According to r2SCAN meta-GGA, Pt2Cu3Ga8 (space group Cmmm) has an electronic density of states at the Fermi level N(E_F) of 0.30 per eV per atom.
According to r2SCAN meta-GGA, ZrTi2Ni2Pd2As4 (space group Pm) has an electronic density of states at the Fermi level N(E_F) of 0.18 per eV per atom.
According to r2SCAN meta-GGA, BaCuAl2 (space group R-3m) has an electronic density of states at the Fermi level N(E_F) of 0.47 per eV per atom.
At the r2SCAN meta-GGA level, La3InAl (space group Cmcm) shows an electronic density of states at the Fermi level N(E_F) of 0.57 per eV per atom.
At the r²SCAN+rVV10 level, BaYbPBr (space group R3m) shows an electronic density of states at the Fermi level N(E_F) of 0.79 per eV per atom.
According to r²SCAN+U, NiSbO4 (space group I41md) has an electronic density of states at the Fermi level N(E_F) of 0.031 per eV per atom.
According to r2SCAN meta-GGA, Ir4CuAl5 (space group P4/mmm) has an electronic density of states at the Fermi level N(E_F) of 0.19 per eV per atom.
According to r2SCAN meta-GGA, SrPdZnGa (space group R3m) has an electronic density of states at the Fermi level N(E_F) of 0.46 per eV per atom.
According to r2SCAN meta-GGA, HfAuZn (space group P63/mmc) has an electronic density of states at the Fermi level N(E_F) of 0.39 per eV per atom.
At the r2SCAN meta-GGA level, BaOsO3 (space group Pm-3m) shows an electronic density of states at the Fermi level N(E_F) of 0.20 per eV per atom.
At the r2SCAN meta-GGA level, Ce3ZnS6 (space group Cmc21) shows an electronic density of states at the Fermi level N(E_F) of 1.42 per eV per atom.
According to r2SCAN meta-GGA, TmAu4 (space group I4/m) has an electronic density of states at the Fermi level N(E_F) of 0.28 per eV per atom.
According to r2SCAN meta-GGA, Mn2Rh3Sn (space group Cmmm) has an electronic density of states at the Fermi level N(E_F) of 0.20 per eV per atom.
At the r2SCAN meta-GGA level, Sc5Pt6Sn (space group Immm) shows an electronic density of states at the Fermi level N(E_F) of 0.47 per eV per atom.
At the r2SCAN meta-GGA level, La8Ir3PtAu4 (space group R-3m) shows an electronic density of states at the Fermi level N(E_F) of 0.54 per eV per atom.
At the r2SCAN meta-GGA level, Ca3Au4Bi (space group R-3m) shows an electronic density of states at the Fermi level N(E_F) of 0.39 per eV per atom.
At the r2SCAN meta-GGA level, Sr2AuIn5 (space group Cmcm) shows an electronic density of states at the Fermi level N(E_F) of 0.37 per eV per atom.
At the r2SCAN meta-GGA level, SrAg6Sb2 (space group P4/mmm) shows an electronic density of states at the Fermi level N(E_F) of 0.30 per eV per atom.
According to r²SCAN+rVV10, Ba2In2As2P (space group C2/m) has an electronic density of states at the Fermi level N(E_F) of 0.34 per eV per atom.
According to r2SCAN meta-GGA, SrRu4As12 skutterudite has an electronic density of states at the Fermi level N(E_F) of 0.27 per eV per atom.
According to r2SCAN meta-GGA, Ti3Fe2Cu (space group P4/mmm) has an electronic density of states at the Fermi level N(E_F) of 0.77 per eV per atom.
According to r2SCAN meta-GGA, Hf6MnRu5 (space group Immm) has an electronic density of states at the Fermi level N(E_F) of 0.20 per eV per atom.
At the r2SCAN meta-GGA level, La4RhPtAu2 (space group P2/m) shows an electronic density of states at the Fermi level N(E_F) of 0.54 per eV per atom.
According to r2SCAN meta-GGA, Ba2SrAlGe2 (space group Ibam) has an electronic density of states at the Fermi level N(E_F) of 0.32 per eV per atom.